Computed values

| compound | symmetry | case | method | remark | result |
|---|---|---|---|---|---|
| CuCd$_{2}$GaS$_{4}$ | No. 82 | - | DFT (r2SCAN) | - | ΔE$_{f}$ -0.75 eV atom⁻¹ |
| Cd2TeS | Pmc21 | - | r²SCAN+rVV10 | - | magnetic moment 0.00 μB/atom |
| Pd$_{2}$Cu$_{2}$H | No. 123 | - | r²SCAN+rVV10 | - | bulk modulus B$_{0}$ 178 GPa |
| NbMn$_{2}$ | No. 194 | (10$\bar{1}$0)-oriented surface | DFT (r2SCAN) | on (10−10), O next to Nb, H to Mn and Nb | dissociation barrier of adsorbed H$_{2}$O (r2SCAN) 0.29 eV; transition-state (TS) energy for H$_{2}$O splitting at the r2SCAN level -0.519 eV |
| Li$_{4}$Hf$_{3}$S$_{8}$ | No. 166 | (11$\bar{2}$0)-oriented surface, atoms: as cut | band alignment in G0W0 (on r²SCAN's bands) | - | ionization energy (G0W0) 6.25 eV; electron affinity from one-shot GW 3.57 eV |
| CuC2S2O6F6 | P-1 | - | r²SCAN+U+rVV10 | - | mass per unit volume 2.89 g cm⁻³; energy relative to competing phases 129 meV/atom |
| Mg$_{3}$Al$_{14}$O$_{24}$ | No. 8 | (001)-oriented surface | band alignment in G0W0 (on r²SCAN's bands) | - | ionisation energy of the most stable surface (G₀W₀) 8.90 eV; EA (G0W0, most stable surface) 0.86 eV |
| CdAsP | No. 33 | carriers: holes | hybrid DFT (HSE06) | - | smallest eigenvalue of the HSE06 hole effective mass tensor 0.38 m_0; maximum effective mass of holes over all directions with the HSE06 hybrid functional 0.63 m_0; assured DOS mass m$_{d}$* for holes from HSE06 1.13 m_0; p-type Fermi surface complexity factor calculated with the HSE06 hybrid functional 5.4; assured hole Fermi surface complexity factor (HSE06) 2.5; minimum same-k energy spacing between the topmost valence band and the next near the valence band maximum in HSE06 0.00 eV |
| MoSi2-type FeAl$_{2}$ | - | elements: metals | DFT (r2SCAN) | - | minimum site-exchange energy of two unlike atoms 1.99 eV |
| zinc-blende BP | No. 216 | point defect Co$_\text{B}$ | the study of a defect (r²SCAN, against HSE06's band edges) | - | defect formation enthalpy at mid-gap E$_{F}$ under the growth conditions most favourable to the defect 2.75 eV |
| BaYCuSe$_{3}$ | No. 63 | - | DFT (r2SCAN) | - | volume per atom 25.9 Å^3/atom |
| Sc$_{3}$AsTe$_{2}$ | No. 166 | - | r²SCAN+rVV10 | - | weighted surface energy of the Wulff shape 0.96 J/m²; Wulff area ratio A$_{hkl}$/A$_{total}$ for the dominant form 44 %; flatness of the Wulff polyhedron 1; elongation of the Wulff polyhedron 1.08; particle sphericity from the Wulff construction 0.92; 5 nm particle formation energy -1.311 eV atom⁻¹ |